At the PET-OMat-S (machine-learned potential) level, Lu substituting for Zr in TiZrS3Se [P3m1] (1 in 4) (remark: doubtful: it includes the strain energy of another functional's geometry) shows a substitution energy of 0.4 eV.
According to LDA, an I dopant on a Te site (ITe) (next to 4 Hg) in CdHg2Te3 [P3m1, trigonal] (substitution level 1/12) (remark: doubtful: it includes the strain energy of another functional's geometry) has a substitution energy of 0.0 eV.
According to LDA, a Sb dopant on a Mo site (SbMo) in TiMoSeTe3 [P3m1, trigonal] (substitution level 1/4) (remark: doubtful: it includes the strain energy of another functional's geometry) has a substitution energy of 2.6 eV.
According to LDA, Zn substituting for Sb in rhombohedral SbI3 [R-3] (1 in 8) (remark: doubtful: it includes the strain energy of another functional's geometry) has a substitution energy of 0.5 eV.
At the r2SCAN+rVV10 level, a Sb dopant on a Se site (SbSe) (site 1 of 2) in Ge4SSe2Te [Pm, monoclinic] (substitution level 1/8) (remark: doubtful: it includes the strain energy of another functional's geometry) shows a substitution energy of 1.6 eV.
At the PBEsol level, a Cl dopant on a S site (ClS) (next to 3 Cd and 1 Mn) in Cd2MnS3 [P3m1, trigonal] (substitution level 1/12) (remark: not the ground state; doubtful: it includes the strain energy of another functional's geometry) shows a substitution energy of 0.7 eV.
According to LDA, a Ga dopant on a Ge site (GaGe) in GeSb2Se2Te2 [R3m, rhombohedral] (substitution level 1/4) (remark: doubtful: it includes the strain energy of another functional's geometry) has a substitution energy of -0.1 eV.
At the r2SCAN level, a Ge dopant on a Sb site (GeSb) in SrHfSb2 [R-3m, rhombohedral] (substitution level 1/14) shows a substitution energy of 0.9 eV.
At the SevenNet-l3i5 (machine-learned potential) level, Nb substituting for Hf in AgHf2Sb3 [P-4m2] (1 in 8) shows a substitution energy of 1.0 eV.
According to r2SCAN, Pd substituting for Li in ferroelectric LiTaO3 [R3c] (1 in 8) has a substitution energy of 5.6 eV.
At the LDA level, B substituting for Si in La2Si3O9 [P63/m] (1 in 6) shows a substitution energy of 3.6 eV.
According to PBEsol, a N dopant on a C site (NC) (5-fold site) in rhombohedral Al4C3 (substitution level 1/12) (remark: doubtful: it includes the strain energy of another functional's geometry) has a substitution energy of -1.7 eV.
According to PET-OMat-S (machine-learned potential), a Pb dopant on an Al site (PbAl) (site 1 of 2) in GaAl5N6 [P31m, trigonal] (substitution level 1/15) has a substitution energy of 6.3 eV.
According to vdW-DF-cx, a vanadium dopant on a Zr site (site 1 of 2) in HfZr3O8 [Immm, orthorhombic] (substitution level 1/6) (remark: doubtful: it includes the strain energy of another functional's geometry) has a substitution energy of 4.0 eV.
At the PBEsol level, Se substituting for P in MoP [P3m1] (1 in 18) shows a substitution energy of 1.4 eV.
At the rev-vdW-DF2 level, As substituting for Te (next to 3 W) in NbWTe4 [P-6m2] (1 in 16) shows a substitution energy of 0.6 eV.